Computed values

BaHfO6Pb2 (F-43m) was studied in HSE06 hybrid DFT, where its photon energy at which the absorption coefficient reaches 10 μm⁻¹ equals 4.819 eV, its spectral reflectance at 589 nm equals 14.10 %, its refractive index at a wavelength of 589 nm equals 2.203, its Im(ñ) at 589 nm equals 0.000, its refractive index at a wavelength of 193 nm equals 1.980 and its Im(ñ) at 193 nm equals 0.943.
Within r2SCAN meta-GGA, Au3V (Pm-3m) (parallel (FM) spin order) is found to have a mean atomic volume of 17.1 Å³ per atom.
Within HSE06 hybrid DFT, Pb2S3 (P2_1/c) is found to have a theoretical lowest direct bandgap of 0.899 eV.
ordered Sn0.5Ge0.5SSe (Cm) was studied in rev-vdW-DF2, where its hole effective mass (harmonic mean over directions) equals 0.567 m_e.